crystal; case; method; remark; result
the gas-phase reaction ZrI4 + NH3 → ZrI3(NH2) + HI; -; ωB97M(2)//PBE0-D3(BJ); not checked against measurements; molar enthalpy of reaction, Δ_rH_m, at 298 K 73.3 kJ mol⁻¹
gas-phase reaction Al(N(CH3)2)2(hfac) → AlH(N(CH3)2)(hfac) + CH3NCH2; hfac: hexafluoroacetylacetonate; optB88-vdW//PBE0-D3(BJ); not checked against measurements; 298 K enthalpy of reaction 155.5 kJ mol⁻¹
the gas-phase reaction Si(CH3)3(OH) → Si(CH2)(CH3)2 + H2O; -; optB88-vdW//PBE0-D3(BJ); not checked against measurements; 298 K enthalpy of reaction 301.0 kJ mol⁻¹
gas-phase reaction Ni(tmeda)Cl2 → Ni(tmeda)Cl + Cl; tmeda: tetramethylethylenediamine; ωB97M(2)//PBE0-D3(BJ); "not checked against measurements; far from the other functionals"; 298 K enthalpy of reaction 314.5 kJ mol⁻¹
gas-phase reaction CH3C(CH2)NC(CH3)NC(CH3)CH3 → CH3C(CH2)NCNC(CH3)CH3 + CH3; -; CCSD(T)//PBE0-D3(BJ); not checked against measurements; 298 K enthalpy of reaction 352.4 kJ mol⁻¹
gas-phase reaction PhMe → cyclo[CCHCHCHCHCH] + CH3; -; PBE0-D3(BJ); not checked against measurements; "298 K enthalpy of reaction 425.0 kJ mol⁻¹; ΔS_rxn (298 K, 1 bar) 155 J/(mol K)"
the gas-phase reaction HfCp2Cl2 + SiH(NH2)3 → HfHCp2Cl + SiCl(NH2)3; "second reactant: a molecular model of a hydride on nitride; surface modeled: silicon nitride"; PBE0-D3(BJ)//ωB97X-D3(BJ); not checked against measurements; H(products) − H(reactants) at 298 K 52.4 kJ mol⁻¹
gas-phase reaction Al(EtCp)Cl2 → Al(CH3)Cl2 + cyclo[C(CH2)CHCHCHCH]; -; CCSD(T)//PBE0-D3(BJ); not checked against measurements; 298 K enthalpy of reaction 144.0 kJ mol⁻¹
gas-phase reaction CH4 → CH3 + H; -; RPBE//PBE0-D3(BJ); -; 298 K enthalpy of reaction 416.9 kJ mol⁻¹
the gas-phase reaction Cu(dmap)2 + HF → CuF(dmap) + Hdmap; dmap: 1-dimethylamino-2-propoxo; ωB97M-V//PBE0-D3(BJ); not checked against measurements; "molar enthalpy of reaction, Δ_rH_m, at 298 K 46.9 kJ mol⁻¹; free energy change ΔG for the reaction at 298 K, 1 bar 25 kJ mol⁻¹; free energy change ΔG for the reaction at 500 K, 1 bar 9 kJ mol⁻¹; free energy change ΔG for the reaction at 700 K, 1 bar -5 kJ mol⁻¹"
gas-phase reaction PtMe2(cod) + H2 → PtHMe(cod) + CH4; cod: 1,5-cyclooctadiene; ωB97M(2)//PBE0-D3(BJ); not checked against measurements; molar enthalpy of reaction, Δ_rH_m, at 298 K -47.7 kJ mol⁻¹
gas-phase reaction between MoOCl₃ and HCl yielding the addition product Mo(OH)Cl₄; -; PBE0-D3(BJ)//ωB97X-D3(BJ); not checked against measurements; H(products) − H(reactants) at 298 K -2.3 kJ mol⁻¹